Calculated properties

## Pd2PtAl (P4/mmm)
WC results
remark: doubtful: it includes the strain energy of another functional's geometry
energy of mixing from Pt3Al and Pd3Al in the Pm-3m structure: -2.563 meV/atom

## TaGeTe4 (Cmc21), sheet, 1 layer
HSE06+D3(BJ) results
remark: doubtful
density of states within about 0.2 eV of the Fermi level: 0.338 states/eV per atom

## In3Al3PAs5 (P1), neutral antisite As on the In sublattice (AsIn) (site 2 of 3), 36-atom host supercell, chemical potentials taken from the elemental phases
PBEsol results
formation energy: 1.68 eV

## Li14MnCuO9 (P3)
PET-OMat-S (machine-learned potential) results
transverse speed of sound in a polycrystal: 3.922 km/s
elastic Debye temperature: 616.0 K

## Sr4AuN2I (R-3m), neutral Sr monovacancy (VSr) (site 2 of 2), 32-atom host supercell, chemical potentials taken from the elemental phases
HSE06 results
remark: doubtful: it includes the strain energy of another functional's geometry
formation energy: 3.91 eV

## AlB2-type ScB2 (P6/mmm), F substituting for B, 1 in 16
r2SCAN results
lattice constant a: 3.167 Å
lattice constant c: 3.607 Å
mean distance from the doped site to its 3 nearest neighbours: 2.097 Å
change in volume per atom: 3.890 %

## rock salt tin selenide, Cu at the Sn position (CuSn), sublattice concentration 1/16
r2SCAN results
remark: doubtful: the cells may differ in a second way, such as a distortion that only some of them made, so their differences needn't come from the stated change
substitution energy: 0.47 eV

## AlIn7P2Sb6 (Pm)
PET-OMat-S (machine-learned potential) results
formation energy: -0.10 eV per atom

## Ga3BN3P (P3m1), (11-20) slab, 7.9 Å slab
WC results
electron affinity: 3.97 eV

## Pt3Au12Ag (P4/mmm), Zn substituting for Au (site 4 of 5), 1 in 24
r2SCAN results
density of states within about 0.4 eV of the Fermi level: 0.304 states/eV per atom

## Hf2TiMoN2 (Amm2)
r2SCAN results
density of states within about 0.4 eV of the Fermi level: 0.501 states/eV per atom

## SiSn (C2), (100) surface, 8.5 Å film, hydrogen-capped
HSE06 results
distance between the film's outermost nuclei other than H: 8.311 Å
shortest distance between two atoms other than H: 2.341 Å

## WRh3 (P63/mmc), Na substituting for W, 1 in 6
vdW-DF-cx results
remark: doubtful: it includes the strain energy of another functional's geometry
substitution energy: 2.28 eV

## BaPd2InAl (P4/nmm), (100) slab, 6.8 Å slab
r2SCAN results
density of states within about 0.2 eV of the Fermi level: 0.526 states/eV per atom

## Cs2CuMnI5Cl (Fmm2)
HSE06 results
calculated band gap: 0.52 eV

## HfNi2Si2 (I4/mmm), Cd at the Ni position (CdNi), sublattice concentration 1/10
r2SCAN+rVV10 results
density of states within about 0.4 eV of the Fermi level: 0.436 states/eV per atom